Computed values

Within DFT-r2SCAN, hexagonal manganese nickel germanide MnNi3Ge2 (11-20) (P63/mmc) is found to have a surface formation energy of 1.43 J m-2. Within DFT-r2SCAN, orthorhombic erbium bismuth oxide ErBiO3 (001) (Ibca) is found to have a surface formation energy of 0.64 J m-2. The (001) surface of Sc5As4Te (Immm) was studied in r2SCAN+rVV10, where its surface formation energy equals 0.93 J m-2. half-Heusler LiMgP (331) (F-43m) was studied in DFT-r2SCAN, where its surface formation energy equals 0.82 J m-2. wurtzite indium arsenide (10-13) (P63mc) was studied in r2SCAN+rVV10, where its surface formation energy equals 0.76 J m-2. Measurements on InAs (F-43m) find a surface energy of 0.43 J/m² (single crystal, (110) face, indentation). orthorhombic BaMoO6Si (110) (Fddd) was studied in DFT-r2SCAN (remark: may be polar), where its surface formation energy equals 0.65 J m-2. cubic rubidium lead telluride Rb2Pb2Te3 (310) (I213) was studied in r2SCAN+rVV10 (remark: perhaps lowered by a distortion), where its surface formation energy equals 0.35 J m-2. tetragonal lead germanide PbGe3 (001) (P-4m2) was studied in r2SCAN+rVV10, where its surface formation energy equals 0.78 J m-2. monoclinic Cu2Se3SnTeZn (100) (Cm) was studied in r2SCAN+rVV10, where its surface formation energy equals 0.52 J m-2. triclinic Ag8CuGe3Hg4O16 (10-1) (P1) was studied in DFT-r2SCAN, where its surface formation energy equals 0.42 J m-2. orthorhombic intermetallic ZrCoCu (011) (Cmcm) (non-spin-polarized) was studied in DFT-r2SCAN, where its surface formation energy equals 1.92 J m-2. orthorhombic palladium silicide Pd6Si (113) (Cmcm) was studied in DFT-r2SCAN, where its surface formation energy equals 1.51 J m-2. Within r2SCAN+rVV10, tetragonal tantalum nitride Ta4N5 (130) (I4/m) is found to have a surface formation energy of 1.89 J m-2. Within DFT-r2SCAN, monoclinic cesium bismuth selenide Cs3Bi7Se12 (31-3) (Cm) is found to have a surface formation energy of 0.25 J m-2. The (0001) surface of HfFe3Co8Ga4 (R-3m) was studied in DFT-r2SCAN, where its surface formation energy equals 2.17 J m-2. Within DFT-r2SCAN, hexagonal chromium arsenide (11-24) (P63/mmc) is found to have a surface formation energy of 1.30 J m-2.